Calculated properties

DFT-PBEsol run on ErNiGe2 in Cmcm, #63 finished: mass per unit volume = 9.11 g cm⁻³, electronic density of states at the Fermi level N(EF) = 0.38 per eV per atom